{"compound": "amorphous form of InGaZnO₄", "system": "O atom (bonded to 2 In and 2 Zn; 3.25 Å from the defect) at an O vacancy (charge 0; the missing O was bonded to 1 In and 3 Zn; nearest metals Zn at 1.6 Å, In at 1.7 Å, Zn at 1.8 Å, Zn at 2.8 Å and Zn at 3.3 Å)", "method": "r2SCAN", "remark": "such values missed their lab check; a learned potential made the glass; includes a lasting rearrangement of the glass", "C_Q(¹⁷O) [MHz]": -2.72, "quadrupolar asymmetry parameter η_Q": 0.63}